Simulation summary

Co6Zn3Al2Ga (space group Cmmm) (on the lattice of Ir6Zn3Al2Ga) was studied in GAM, where its density of states within about 0.4 eV of the Fermi level equals 1.435 states/eV per atom.